First-principles data

According to DD-PBE0 on HSE06 geometries, Pd on a lattice site (PdSi) in diamond cubic elemental silicon (charge +1, spin 1/2, about C3v symmetry, nucleus: Si with 3 Si at 2.34 to 2.38 Å and 1 Pd at 2.38 Å, 3.99 Å from the atom with the most spin, mean of 3 alike) (remark: rough, as it's sensitive to the k-mesh; the isotropic part lacks core polarization) has an isotropic ²⁹Si hyperfine coupling a of -8.83 MHz and an axial ²⁹Si hyperfine coupling b (A∥ = a + 2b) of -3.69 MHz.